1. CuAgCd [Cmcm, No. 63]: PBE+D4 (remark: doubtful: it includes the strain energy of another functional's geometry) formation energy referenced to the P63/mmc phases of Cu2Cd and Ag2Cd 30.63 meV per atom